r²SCAN+rVV10 predicts that C13H17N3O (P2_1, monoclinic) has a mean Bader effective charge QB of C of 0.31 e, a mean Bader effective charge QB of H of 0.04 e, a mean Bader effective charge QB of O of -1.12 e and a mean Bader effective charge QB of N of -1.23 e. r2SCAN predicts that La3YCo2 (C2/m, monoclinic) has a mean Bader effective charge QB of La of 0.76 e, a mean Bader effective charge QB of Y of 1.21 e and a mean Bader effective charge QB of Co of -1.75 e. r2SCAN predicts that Ce5N4F (C2/m) has a mean Bader effective charge QB of Ce of 1.61 e, a mean Bader effective charge QB of N of -1.80 e and a mean Bader effective charge QB of F of -0.89 e. r²SCAN+U+rVV10 gives Ag2CuPuCl8 (P-1) a mean Bader effective charge QB of Ag of 0.70 e, a mean Bader effective charge QB of Cu of 0.98 e, a mean Bader effective charge QB of Pu of 2.23 e and a mean Bader effective charge QB of Cl of -0.58 e. r2SCAN gives Nb12In3Ga (Pmmm) a mean Bader effective charge QB of Nb of 0.27 e, a mean Bader effective charge QB of In of -0.80 e and a mean Bader effective charge QB of Ga of -0.82 e. r2SCAN gives Y3Ag4Ga4 (Immm, orthorhombic) a mean Bader effective charge QB of Y of 1.67 e, a mean Bader effective charge QB of Ag of -0.71 e and a mean Bader effective charge QB of Ga of -0.54 e. r²SCAN+rVV10 predicts that Na2TeBr6 (R-3) has a mean Bader effective charge QB of Na of 0.87 e, a mean Bader effective charge QB of Te of 1.42 e and a mean Bader effective charge QB of Br of -0.53 e. r2SCAN predicts that Hf2NiGeSi (C2/m, monoclinic) has a mean Bader effective charge QB of Hf of 1.48 e, a mean Bader effective charge QB of Ni of -0.88 e, a mean Bader effective charge QB of Ge of -1.44 e and a mean Bader effective charge QB of Si of -0.64 e. r2SCAN gives La3ReO6Cl3 (P6_3/m, hexagonal) a mean Bader effective charge QB of La of 2.20 e, a mean Bader effective charge QB of Re of 2.75 e, a mean Bader effective charge QB of O of -1.19 e and a mean Bader effective charge QB of Cl of -0.74 e. r²SCAN+rVV10 gives C24H24MnN6O10 (P-1) a mean Bader effective charge QB of N of -0.61 e, a mean Bader effective charge QB of H of 0.21 e, a mean Bader effective charge QB of Mn of 1.57 e, a mean Bader effective charge QB of C of 0.24 e and a mean Bader effective charge QB of O of -0.85 e. r2SCAN predicts that FeNiRh2 (P4/mmm) has a mean Bader effective charge QB of Fe of 0.71 e, a mean Bader effective charge QB of Ni of 0.08 e and a mean Bader effective charge QB of Rh of -0.39 e. r2SCAN gives Ti3PdZn4 (P4/mmm, tetragonal) a mean Bader effective charge QB of Ti of 1.10 e, a mean Bader effective charge QB of Pd of -0.64 e and a mean Bader effective charge QB of Zn of -0.66 e. r2SCAN gives Li3LaP2 (P-3m1, trigonal) a mean Bader effective charge QB of Li of 0.86 e, a mean Bader effective charge QB of La of 1.69 e and a mean Bader effective charge QB of P of -2.13 e. r2SCAN gives LaMg4 (I4/m, tetragonal) a mean Bader effective charge QB of La of 0.74 e and a mean Bader effective charge QB of Mg of -0.18 e. r2SCAN gives MnGe (P2_13, cubic) a mean Bader effective charge QB of Mn of 0.47 e and a mean Bader effective charge QB of Ge of -0.47 e. r2SCAN predicts that RbNpN2 (C2/m, monoclinic) has a mean Bader effective charge QB of Rb of 0.78 e, a mean Bader effective charge QB of Np of 2.18 e and a mean Bader effective charge QB of N of -1.48 e.